Simulation summary

[rev-vdW-DF2] solid Gd(C5HMe4)3 (C5HMe4 has SMILES Cc1c(C)c(C)[cH-]c1C), hypothetical R-3 molecular crystal with 2 formula units in the primitive cell, packing taken from the Y analog: mean Gd-C bond length = 2.737 Å, shortest intermolecular C-H contact = 2.69 Å, shortest intermolecular H-H contact = 2.20 Å, shortest intermolecular C-C contact = 3.55 Å